We ran the RPA on parting layers (on PBEsol's orbitals, with r2SCAN+rVV10's spacing and relaxation) on Na4Sn3GeP4 in R3m and found that its RPA interlayer binding energy is 69.2 meV/Å². We ran the RPA on parting layers (on PBEsol's orbitals, with r2SCAN+D4's spacing and relaxation) on LiSbS<sub>2</sub> in C2/m and found that its RPA interlayer binding energy is 47.8 meV/Å².